PBEsol gives CsTcF₆ (Fm-3m, #225) (remark: without LO-TO splitting) a highest Γ-point phonon frequency of 656 cm-1. r2SCAN gives Ba₂Sr₃Pd (Immm, #71) (-1.6% biaxial strain parallel to (001)) (remark: without LO-TO splitting) a highest Γ-point phonon frequency of 147 cm-1. PBEsol gives Sn₂GeSiO₈ (C2/m, #12) (remark: without LO-TO splitting) a highest Γ-point phonon frequency of 800 cm-1. PBEsol predicts that Mg₄Bi₂AsPO₁₂ (Amm2, #38) (under 6 GPa pressure) (remark: without LO-TO splitting) has a highest Γ-point phonon frequency of 1119 cm-1.